Simulation summary

At the r²SCAN level, Cl-for-Si substitution at the (110) twin interface in MnP-type NiSi (solute replacing Si at 1.0 Å from the GB plane, coverage of 1 atom per 0.68 nm²) (remark: not checked against measurements) shows an E_seg relative to a substitutional site in bulk NiSi (negative if bound) of -0.27 eV.
According to rev-vdW-DF2, gaseous Nb2Cl10 in the saturated vapor over solid Nb2Cl10 (molecular crystal, space group P21/c, 2 formula units per primitive cell) (remark: this method missed its lab check on differences between like compounds; melting and decomposition are ignored; this functional's sublimation energies depend on the pseudopotentials) has a mol. frac. at temp. where VP is 1 Torr of 2e-05.
According to PW6B95-D3(BJ)//ωB97X-D3(BJ), the pre-reaction complex of the gas-phase ligand exchange IrCl(CO)3 + BH3 → IrH(CO)3 + BH2Cl (S = 0) (remark: not checked against measurements) has an enthalpy relative to the separated reactants at 298 K of -37.7 kJ mol⁻¹.
At the r2SCAN+rVV10 level, O-covered Ru(10-10) at a coverage of 26.2 O atoms/nm², starting from the clean surface (0.92 nm² surface cell) (remark: a rebuilt layer, which a real surface needn't reach; from a provisional projection; r2SCAN+rVV10's magnetism here may be an artefact) shows a ⟨ICOHP⟩ of intact Ru–Ru back bonds, before modification, surface Ru sites taking up 1 added O of -1.43 eV and a mean ICOHP of the intact Ru–Ru back bonds after modification, for surface Ru bonded to 1 added O of -1.55 eV.
According to PBEsol on HSE06 geometries, Mo on Hf's site in monoclinic HfO2 [P21/c] (charge +1, spin 1/2, about C1 symmetry, nucleus: Hf with 7 O at 2.04 to 2.28 Å, 3.4 Å from the atom with the most spin) has a spin density integrated over the atom's Voronoi cell of 0.007 electrons.
At the r2SCAN+rVV10 level, atomic F adsorbed on clean Rh(111) (coverage of 1.01 nm⁻²) shows a Q_Bader(adsorbate), net of -0.64 e, a work function shift upon adsorption of 0.16 eV and an unsigned net spin moment of the adsorbate by Hirshfeld population analysis of 0.00 μ_B.
According to HSE06 + transition-state theory with r2SCAN prefactors, hydrogen interstitial (H_i) in low-density amorphous InGaZnO4, density 4.75 g/cc (168-atom supercell, sample 2) (remark: a learned potential made the glass; the activation energy is too high, to judge by measurements) has an activation energy of the defect's diffusivity at charge +1, 100 to 400 °C of 1.66 eV and a common logarithm of the pre-exponential diffusion constant D₀ in cm² s⁻¹, charge state +1, 100 to 400 °C of -1.3.
According to ωB97M-V/SMD//B3LYP-D4, the conversion of HCl and SiH(SiH3)3 to H2 and SiCl(SiH3)3 in an aqueous medium (1 mol dm⁻³ in pure water, undissociated forms, no explicit solvent) (remark: checked against only a few measurements) has a Gibbs free energy of reaction at 25 °C of -56.3 kJ mol⁻¹ and an electronic reaction energy of -57.4 kJ mol⁻¹.
At the PBEsol on r2SCAN geometries level, shear displacement of 1/2[1-10] across the (111) slip plane in zinc sulphide [#216] (shuffle set, free-hole concentration of 10×10²⁰ cm⁻³) (remark: not checked against measurements) shows an unstable stacking energy, atoms relaxed laterally as well as along the fault normal of 809 mJ/m².
According to HSE06-D3//r2SCAN+rVV10, hexafluorobutadiene adsorbed on bare AlN(10-10) (coverage 1.08 × 10¹⁴ cm⁻², molecular state) (remark: not checked against measurements; at best metastable, as a reacted form is lower in r2SCAN+rVV10) has an adsorption energy (negative if bound) of -2.96 eV.
At the RPBE//rev-vdW-DF2 level, the dissociation of adsorbed CH3C(CH3)OH into adsorbed CH3C(CH3)O and H on Ni(111) shows an activation barrier relative to the adsorbed reactant of 0.72 eV.
According to r²SCAN, a free-standing 0.84 nm thick (110) film of RhAl [Pm-3m] (4 atomic layers, 300 K, current along [1-10]) (remark: not checked against measurements) has a width-normalized ballistic conductance of 4.81 G₀/nm, a specific ballistic conductance Gb/A of 0.443 ×10¹⁵ S/m², a ratio of ballistic conductance per cross-sectional area to that of the bulk of 1.08 and a CRTA conductivity divided by the bulk value at identical τ of 0.843.
At the optB88-vdW//rev-vdW-DF2 level, SiH adlayer/TiSi(210) (Si-terminated, b < c < a) (surface cell area 0.97 nm²) (remark: not checked against measurements) shows an E_f per adsorbate at 1.0 nm⁻² (average, referenced to SiH4(g) and H2(g)) of -0.07 eV, an E_f per adsorbate at 4.1 nm⁻² (average, referenced to SiH4(g) and H2(g)) of -0.35 eV, an E_f per adsorbate at 6.2 nm⁻² (average, referenced to SiH4(g) and H2(g)) of -0.33 eV, an E_f per adsorbate at 8.2 nm⁻² (average, referenced to SiH4(g) and H2(g)) of -0.33 eV, an E_f per adsorbate at 10.3 nm⁻² (average, referenced to SiH4(g) and H2(g)) of -0.30 eV and an E_f per adsorbate at 12.3 nm⁻² (average, referenced to SiH4(g) and H2(g)) of -0.24 eV.
According to r2SCAN+rVV10, HCOOH adsorbed on Si(111), with one H on each top Si atom (coverage 0.87 per nm², intact) has a deformation energy of the surface of 0.01 eV, an adsorbate distortion energy of 0.00 eV, an interaction energy between the deformed adsorbate and the deformed surface of -0.20 eV, a change in nonlocal dispersion energy on adsorption of -0.12 eV, a change in vibrational zero-point energy (ZPE) due to adsorption of 0.01 eV and a highest harmonic vibrational frequency of the adsorbate of 3663 cm⁻¹.
At the r2SCAN + Boltzmann transport with a constant relaxation time level, Rh6SrAs4 [#187] (r2SCAN-relaxed structure) (remark: this method missed its lab check on Hall coefficients for a constant mean free path; a component's sign depends on the scattering that is assumed) shows an ordinary Hall coefficient R0 at 295 K in a weak field parallel to a (negative for electron-like carriers) of -1.69 ×10⁻¹⁰ m³/C, an ordinary Hall coefficient R0 in the low-field limit (T = 295 K, H ∥ c, negative for electrons) of 0.710 ×10⁻¹⁰ m³/C and a direction-averaged ordinary low-field Hall coefficient RH at 295 K (negative for electrons) of -0.893 ×10⁻¹⁰ m³/C.
According to rev-vdW-DF2//r2SCAN+rVV10, the reaction H2 → H* + H* on Cu (110), bare (1.08 nm² supercell) (remark: not checked against measurements) has a reaction energy from the separated reactants to the adsorbed products of -0.31 eV.